First-principles data

| Formula | Case | Functional | Remark | Result |
|---|---|---|---|---|
| CCHCHCC_ads on rhodium (100) | - | rev-vdW-DF2 | - | Bader charge on the adsorbate (net) -0.80 e; ΔΦ (after minus before adsorption) at one adsorbate per 1.16 nm² -0.45 eV; maximum harmonic vibrational wavenumber of the adsorbate 3074 1/cm |
| H adatom on Ir(211) with 1.6 MeCp per nm² preadsorbed | supercell area of 1.82 nm² | rev-vdW-DF2 | - | Bader charge on the adsorbate (net) -0.18 e; ΔΦ (after minus before adsorption) 0.01 eV; maximum harmonic vibrational wavenumber of the adsorbate 1379 1/cm |
| OH on the (110) surface of molybdenum precovered with 3.6 PF3 species per nm² | supercell area of 1.12 nm² | rev-vdW-DF2 | - | Bader charge on the adsorbate (net) -0.58 e; ΔΦ (after minus before adsorption) -0.05 eV; maximum harmonic vibrational wavenumber of the adsorbate 3579 1/cm |
| HCOOH on the (10-15) surface of ruthenium precovered with 5.9 C2H5 species per nm² | supercell area of 1.35 nm² | rev-vdW-DF2 | the layer rearranges into a higher form than its reference, and a lower one may exist; the layer has a lower arrangement that the search missed; the search may have missed a lower arrangement of the layer | Bader charge on the adsorbate (net) -0.10 e; ΔΦ (after minus before adsorption) -0.29 eV; maximum harmonic vibrational wavenumber of the adsorbate 3009 1/cm |